DFT results

formula; symmetry; theory; directionally averaged hole effective mass (harmonic mean) [m0]
InSeBr; P63mc; r2SCAN+D4; 0.582
CsSe3; P-1; PBEsol; 1.726